Simulation summary

crystal  symmetry  case  measured  theory  remark  result
orthorhombic La2NiCu  Amm2  fixed La2PdCu cell  -  MACE-MPA-0 (machine-learned potential)  without LO-TO splitting  top optical phonon 124 cm-1
tetragonal ZnTl2Se4  I-4  fixed ZnIn2Se4 cell  -  DFT (PBEsol)  doubtful: the gap is so narrow that the bands may be crossed or inverted  calculated smallest direct gap 0.130 eV
trigonal Zr2SSeTe2  P3m1  under an applied pressure of 1.5 GPa  -  r2SCAN meta-GGA  -  density of states within about 0.2 eV of the Fermi level 0.149 states/eV per atom
stannite-type copper zinc germanium selenide  -  -  density = 5.52 g/cm³ (stannite, X-ray), a = 5.61 Å (reported as stannite, Cu/Zn disorder likely, X-ray diffraction)  r2SCAN meta-GGA  -  density 5.540 g/cm³; mean distance to the nearest neighbour 2.405 Å; lattice constant a 5.579 Å; lattice constant c 11.19 Å; mean distance from the Ge site to its 4 nearest neighbours 2.413 Å
tetragonal zinc gallium selenide (ZnGa2Se4)  P-42m  -  ZnGa2Se4 (phase not stated): band gap = 2.2 eV (298 K, approximate)  HSE06 hybrid DFT  -  calculated band gap 2.15 eV
Zr3TaC  Pm-3m  -  -  HISS  -  calculated band gap 0.00 eV
orthorhombic Sr2AgHg  Amm2  -  -  DFT (PBEsol)  -  density of states within about 0.2 eV of the Fermi level 0.677 states/eV per atom; mean Fermi velocity 4.146 10⁵ m/s; shear modulus (Hill average) 12.02 GPa; Young's modulus (Hill average) 31.94 GPa; Poisson's ratio (Hill average) 0.328; longitudinal speed of sound in a polycrystal 2.701 km/s
tetragonal AuIn2  I4/mcm  -  AuIn2 (Fm-3m): formation enthalpy = -18 kcal/mol (298.15 K)  r2SCAN meta-GGA  -  energy of formation -0.19 eV/atom
tetragonal ordered Sc0.5Al0.5N  P-4m2  -2% biaxial strain parallel to (001)  -  evGW0@r2SCAN  doubtful: the pseudopotential, basis or grid may have caused an error  calculated band gap 3.68 eV
tetragonal ordered Mg0.5Hg0.5Se  I-42d  -  -  r2SCAN meta-GGA  -  volume 27.8 Å³/atom
monoclinic Sn2Ge2SSe3  Pm  +3% biaxial strain parallel to (001)  -  r2SCAN+rVV10  -  energy relative to the unstrained cell 10.38 meV/atom; mean in-plane stress, positive in tension 2.079 GPa
wurtzite indium arsenide  -  uniaxial [11-20] strain of -1%  -  GFN1-xTB (tight binding)  -  energy relative to the unstrained cell 0.363 meV/atom; uniaxial stress, positive in tension -0.436 GPa
tetragonal ZrPd8  I4/mmm  -  -  r2SCAN meta-GGA  -  volume 15.4 Å³/atom
LiScNiSi  F-43m  -  -  DD-RSH-CAM  -  calculated band gap 0.69 eV
ScIr2Ga2  I4/mmm  -  -  r2SCAN meta-GGA  -  volume 16.9 Å³/atom
CdBe3S3Se  Pmm2  +3% uniaxial strain along [100], other dimensions held  -  MACE-MPA-0 (machine-learned potential)  -  energy relative to the unstrained cell 6.294 meV/atom; uniaxial stress, positive in tension 3.712 GPa